Calculated properties

Within MACE-MPA-0 (machine-learned potential), V2Nb2Zr3HfN8 (P1) is found to have an energy of mixing from Hf2NbVN4 and Zr2NbVN4 in the Cm structure of 0.054 meV/atom.